Calculations on Al3HfSc5 (space group P63/mcm) with r2SCAN meta-GGA yield a mean Hf spin moment together with the spin it induces in its surroundings of 82.83 Bohr magnetons.
Calculations on AgCs3F5 (space group P4/mbm) with r2SCAN meta-GGA yield a mean Ag spin moment together with the spin it induces in its surroundings of 1 Bohr magnetons.
With r2SCAN meta-GGA, we obtain for pyrite-type rhodium disulfide a mean Rh spin moment together with the spin it induces in its surroundings of 0.45 Bohr magnetons.
Calculations on CrLi5O4 (space group P2/m) with r2SCAN+U yield a mean Cr spin moment together with the spin it induces in its surroundings of 3 Bohr magnetons.
With r2SCAN+U, we obtain for europium (Eu) (space group Cmme) a mean Eu spin moment together with the spin it induces in its surroundings of 7.78 Bohr magnetons.
With r2SCAN meta-GGA, we obtain for chromium mononitride (CrN) (space group Cmcm) a mean Cr spin moment together with the spin it induces in its surroundings of 2.46 Bohr magnetons.
With r2SCAN meta-GGA, we obtain for MnCa4N4 (space group P-1) a mean Mn spin moment together with the spin it induces in its surroundings of 3 Bohr magnetons.
With r2SCAN+U, we obtain for FeTiP2O8 (space group P21/m) a mean Fe spin moment together with the spin it induces in its surroundings of 4 Bohr magnetons.